Crystal & Case & Functional & Remark & Lower estimate of log10 of the relative uptake rate, W(110) vs. Si3N4, at T = 550 °C & Upper bound on log10 of the uptake-rate ratio, W(110) to Si3N4, at 550 °C \\
\hline
uncovered W(110) vs. NH2/NH-terminated amorphous Si3N4 (4.3 and 4.3 per nm² respectively) & initial uptake of MoCl5 after the inhibitor p-toluidine (100 Pa; a layer with a one-molecule gap in each cell wherever it stays), at 10 Pa precursor & transition-state theory on rev-vdW-DF2//r2SCAN+rVV10 (no better than guessing on published processes) & this method missed its lab check on sticking probabilities; first steps on ideal surfaces, not a film's selectivity; one patch of a glass that a learned potential made; the limits are for a further step that takes 1 s or no time; the slab has a lower form; this approach missed its lab check on selectivity; uptake on Si3N4 may be too high; uptake on W(110) may be too high & 0.4 & 1.4 \\